Within r2SCAN+rVV10, amorphous Si80Ca20 oxynitride with 44% N (remark: a learned potential made the glass) is found to have a glass-limit thermal conductivity at 300 K from Cahill's formula of 1.3 W/(m·K), a Cahill-Pohl minimum thermal conductivity at high temperature of 1.6 W/(m·K), a longitudinal sound velocity of 7.50 km/s and a shear wave speed of 4.27 km/s.
non-crystalline Si$_{0.62}$La$_{0.38}$O$_{1.81}$ was studied in r2SCAN+rVV10 (remark: a learned potential made the glass), where its glass-limit thermal conductivity at 300 K from Cahill's formula equals 0.88 W/(m·K), its Cahill-Pohl minimum thermal conductivity at high temperature equals 0.98 W/(m·K), its longitudinal sound velocity equals 4.97 km/s and its shear wave speed equals 2.65 km/s.
non-crystalline Sn$_{0.52}$Ga$_{0.27}$In$_{0.11}$Zn$_{0.1}$O$_{1.71}$ was studied in r2SCAN+rVV10 (remark: a learned potential made the glass), where its glass-limit thermal conductivity at 300 K from Cahill's formula equals 0.99 W/(m·K), its Cahill-Pohl minimum thermal conductivity at high temperature equals 1.1 W/(m·K), its longitudinal sound velocity equals 5.30 km/s and its shear wave speed equals 2.74 km/s.
Within r2SCAN+rVV10, non-crystalline Zr$_{0.93}$Hf$_{0.07}$O$_{x}$ (remark: a learned potential made the glass) is found to have a glass-limit thermal conductivity at 300 K from Cahill's formula of 1.1 W/(m·K), a Cahill-Pohl minimum thermal conductivity at high temperature of 1.2 W/(m·K), a longitudinal sound velocity of 5.87 km/s and a shear wave speed of 2.98 km/s.
non-crystalline Si$_{0.51}$Ta$_{0.31}$Hf$_{0.18}$O$_{2.155}$ was studied in r2SCAN+rVV10 (remark: a learned potential made the glass), where its glass-limit thermal conductivity at 300 K from Cahill's formula equals 0.78 W/(m·K), its Cahill-Pohl minimum thermal conductivity at high temperature equals 0.84 W/(m·K), its longitudinal sound velocity equals 4.16 km/s and its shear wave speed equals 2.44 km/s.
non-crystalline Hf$_{0.71}$Ta$_{0.12}$Al$_{0.1}$Zr$_{0.07}$O$_{2.01}$ was studied in r2SCAN+rVV10 (remark: a learned potential made the glass), where its glass-limit thermal conductivity at 300 K from Cahill's formula equals 0.92 W/(m·K), its Cahill-Pohl minimum thermal conductivity at high temperature equals 1.0 W/(m·K), its longitudinal sound velocity equals 4.72 km/s and its shear wave speed equals 2.53 km/s.
Within r2SCAN+rVV10, non-crystalline Ge$_{0.48}$Sb$_{0.14}$Te$_{0.38}$ (remark: a learned potential made the glass; its conductivities tend to be high) is found to have a glass-limit thermal conductivity at 300 K from Cahill's formula of 0.33 W/(m·K), a Cahill-Pohl minimum thermal conductivity at high temperature of 0.34 W/(m·K), a longitudinal sound velocity of 2.80 km/s and a shear wave speed of 1.56 km/s.
Within r2SCAN+rVV10, amorphous Si51C28N15H6 at 2.191 g/cm³ (remark: a learned potential made the glass) is found to have a glass-limit thermal conductivity at 300 K from Cahill's formula of 1.3 W/(m·K), a Cahill-Pohl minimum thermal conductivity at high temperature of 1.7 W/(m·K), a longitudinal sound velocity of 8.02 km/s and a shear wave speed of 5.19 km/s.
amorphous Si55K23Mg22 oxide was studied in r2SCAN+rVV10 (remark: a learned potential made the glass), where its glass-limit thermal conductivity at 300 K from Cahill's formula equals 0.94 W/(m·K), its Cahill-Pohl minimum thermal conductivity at high temperature equals 1.1 W/(m·K), its longitudinal sound velocity equals 5.25 km/s and its shear wave speed equals 3.08 km/s.
amorphous Ta68Al16Zr16 oxide was studied in r2SCAN+rVV10 (remark: a learned potential made the glass), where its glass-limit thermal conductivity at 300 K from Cahill's formula equals 0.88 W/(m·K), its Cahill-Pohl minimum thermal conductivity at high temperature equals 0.96 W/(m·K), its longitudinal sound velocity equals 4.56 km/s and its shear wave speed equals 2.49 km/s.
amorphous As46Ge21Se33 was studied in r2SCAN+rVV10 (remark: a learned potential made the glass; its conductivities tend to be high), where its glass-limit thermal conductivity at 300 K from Cahill's formula equals 0.33 W/(m·K), its Cahill-Pohl minimum thermal conductivity at high temperature equals 0.34 W/(m·K), its longitudinal sound velocity equals 2.62 km/s and its shear wave speed equals 1.46 km/s.
non-crystalline Ge$_{0.08}$P$_{0.07}$Se$_{0.54}$S$_{0.31}$ was studied in r2SCAN+rVV10 (remark: a learned potential made the glass; its conductivities tend to be high), where its glass-limit thermal conductivity at 300 K from Cahill's formula equals 0.25 W/(m·K), its Cahill-Pohl minimum thermal conductivity at high temperature equals 0.25 W/(m·K), its longitudinal sound velocity equals 2.13 km/s and its shear wave speed equals 1.11 km/s.
Within r2SCAN+rVV10, amorphous Zr60Y40 oxide (remark: a learned potential made the glass) is found to have a glass-limit thermal conductivity at 300 K from Cahill's formula of 1.0 W/(m·K), a Cahill-Pohl minimum thermal conductivity at high temperature of 1.2 W/(m·K), a longitudinal sound velocity of 5.78 km/s and a shear wave speed of 3.01 km/s.
Within r2SCAN+rVV10, non-crystalline B$_{0.65}$Al$_{0.35}$O$_{1.5}$ (remark: a learned potential made the glass) is found to have a glass-limit thermal conductivity at 300 K from Cahill's formula of 1.1 W/(m·K), a Cahill-Pohl minimum thermal conductivity at high temperature of 1.3 W/(m·K), a longitudinal sound velocity of 5.56 km/s and a shear wave speed of 3.18 km/s.
Within r2SCAN+rVV10, an amorphous solid of 25.0% Ge, 25.0% Sb, 50.0% Te by atoms (remark: a learned potential made the glass; its conductivities tend to be high) is found to have a glass-limit thermal conductivity at 300 K from Cahill's formula of 0.28 W/(m·K), a Cahill-Pohl minimum thermal conductivity at high temperature of 0.28 W/(m·K), a longitudinal sound velocity of 2.44 km/s and a shear wave speed of 1.35 km/s.
non-crystalline Si-H-C-N (27 at.% H, 14 at.% C and 13 at.% N, balance Si, density 2.032 g/cm³) was studied in r2SCAN+rVV10 (remark: a learned potential made the glass), where its glass-limit thermal conductivity at 300 K from Cahill's formula equals 1.2 W/(m·K), its Cahill-Pohl minimum thermal conductivity at high temperature equals 1.5 W/(m·K), its longitudinal sound velocity equals 6.99 km/s and its shear wave speed equals 4.22 km/s.